ordered Sr0.25Ca0.75Sb2 (No. 8) was studied in DFT-PBEsol, where its average bond length from Sr to its 10 closest atoms equals 3.393 Å and its average bond length from Ca to its 10 closest atoms equals 3.349 Å.